Simulation summary

Tl4InI5, slab cut parallel to the (010) plane, around 10 Å in thickness by r²SCAN -> electron affinity 2.77 eV
NaInGe [F-43m, #216], magnesium substitutional on sodium (Mg_Na), on 1 of 8 sublattice sites by SevenNet-0 (machine-learned potential) -> substitution energy -0.18 eV
BiRhBr6 [C2, #5], nanosheet, number of layers: 3 by PET-OMat-S+D3(BJ) (machine-learned potential) -> cleavage energy 0.21 J/m²
MgScZr [I4mm, #107], (110) surface, t_film = 11.3 Å by HSE -> computed band gap 0.00 eV
Ti2Si [P-62m, #189] by GAM (remark: doubtful: it includes the strain energy of another functional's geometry) -> energy of formation -0.82 eV per atom
Ti7C3N4 [R-3m] by DFT-LDA -> density of states within about 0.4 eV of the Fermi level 0.330 states/eV per atom
MnFe2ZnN [P4/mmm] by HSE -> net moment 1.73 μB per atom
Sc4BBi2 [I4/mmm, #139], (001) surface, t_film = 7.5 Å by DFT-LDA -> density of states within about 0.2 eV of the Fermi level 0.807 states/eV per atom
Ca2YAgSe4 [P2/m, #10], bromine substitutional on selenium (Br_Se) (next to 2 Ag, 3 Ca and 1 Y), on 1 of 16 sublattice sites by HSE (remark: doubtful) -> net spin moment of the cell 0.000 μB, largest spin moment on one atom 0.000 μB
Zr6NiSi5 [P-1, #2], far configuration by SOGGA (remark: doubtful: it includes the strain energy of another functional's geometry) -> interaction energy of the pair (negative for attraction) 0.126 eV
Zr2Sn [Pnma, #62] by HSE (remark: doubtful: it includes the strain energy of another functional's geometry) -> energy of formation -0.55 eV per atom
BaPdInSn2, slab cut parallel to the (100) plane, thickness t ≈ 10 Å (ordered-cell indices), Cd substitution at the outermost In sites by HSE -> work function 3.60 eV